Calculated properties

r²SCAN predicts that a B substitutional on Ga complexed with a Zn substitutional on Ga in gallium(III) nitride (GaN) (charge -1, atom: Zn with 4 N at 2.01 to 2.08 Å, part of the defect) has a ground-state q_Bader(Zn) of 1.09 e.
r2SCAN on r2SCAN+rVV10 geometries gives a surface Zn atom (bonded to 3 O, and to 3 F of the adsorbate; 1.5 Å below the adsorbate-free surface's top heavy atom) beside reacted MoF6 (turned into F6MoO (with O from the slab, on Zn)) on hydroxylated wurtzite ZnO(10-10), with 3.0 terminal OH, 3.0 bridging OH and 3.0 H2O per nm² (coverage 0.75 per nm²) (remark: other products may be lower) a Bader atomic charge q(Zn) in the electronic ground state of 1.39 e and a final-state Bader charge of Zn, including the core-hole charge of 2.01 e.